Calculated properties

We ran DFT-r2SCAN on an O atom (bonded to 3 In; 3.95 Å from the defect) at interstitial H (charge -1; as H on metal; nearest metals In at 1.8 Å, In at 2.0 Å, Ga at 2.8 Å, In at 3.1 Å and Zn at 3.2 Å) in amorphous In-Ga-Zn-O (In:Ga:Zn = 2:2:1) (remark: such values missed their lab check; a learned potential made the glass; usually not the lowest form at this charge) and found that its ¹⁷O quadrupole coupling constant (C_Q) is 4.79 MHz and its EFG asymmetry parameter η is 0.45. When an O atom (bonded to 1 In, 1 Ga and 1 Zn; 2.42 Å from the defect) at interstitial H (charge -1; as a hydroxyl; nearest metals Zn at 2.6 Å, Zn at 2.7 Å, In at 2.7 Å, In at 2.9 Å and Zn at 3.4 Å) in amorphous InGaZnO₄ is calculated with LAK on r²SCAN geometries (remark: such values missed their lab check; a learned potential made the glass; it may ionize in a larger cell; metals trap two of the electrons, and in HSE06 such forms are almost never as stable as charge +1; the sign means little, as η is near 1), the ¹⁷O quadrupole coupling constant (C_Q) is 3.70 MHz. When an O atom (bonded to 2 Ga and 1 Zn; 2.72 Å from the defect) at an O vacancy (charge +2; the missing O was bonded to 1 Ga and 2 Zn; nearest metals Ga at 1.9 Å, Zn at 2.9 Å, Ga at 2.9 Å, Zn at 3.0 Å and Zn at 3.1 Å) in non-crystalline Ga-Zn oxide of metal composition Ga:Zn = 2:1 is calculated with HSE06 on r²SCAN geometries (remark: such values missed their lab check; a learned potential made the glass), the ¹⁷O quadrupole coupling constant (C_Q) is 5.57 MHz. When an O atom (bonded to 2 In and 1 Zn; 3.84 Å from the defect) at interstitial H (charge -1; as H on metal; nearest metals Zn at 1.8 Å, In at 1.8 Å, Ga at 2.3 Å, Zn at 2.6 Å and In at 3.5 Å) in amorphous In-Ga-Zn-O (In:Ga:Zn = 3:1:2) is calculated with HSE06 on r²SCAN geometries (remark: such values missed their lab check; a learned potential made the glass; usually not the lowest form at this charge), the ¹⁷O quadrupole coupling constant (C_Q) is 5.22 MHz.